a free-standing (101) slab of polar orthorhombic (Pca21) ZrO$_2$ with 4 cation layers (polar direction c, 37 Å² surface cell with 1 F⁻ attached to the positive face and 1 O exchanged for F on the negative face) was studied in r2SCAN on r2SCAN+rVV10 geometries (remark: not checked against measurements; the bare film is only metastable), where its reaction energy per pair of surface charges added to the bare film, consuming HF and releasing H$_2$O (negative = favorable) equals -3.461 eV.
a free-standing (100) slab of polar orthorhombic (Pca21) Hf$_{0.5}$Zr$_{0.5}$O$_2$ with 6 cation layers (polar along c, Hf and Zr ordered in alternate layers, after adsorption of 1 HCl on each face of the 26 Å² cell) was studied in r2SCAN+rVV10 (remark: not checked against measurements; the bare film is only metastable), where its average adsorption energy E$_{ads}$ per HCl molecule, referenced to the clean slab (negative if favourable) equals -1.750 eV.